First-principles data

When the cubic double perovskite Ba₂CaMoO₆(1 1 0) surface (11.8 Å thick) is calculated with PBEsol, the ionization potential is 5.0 eV.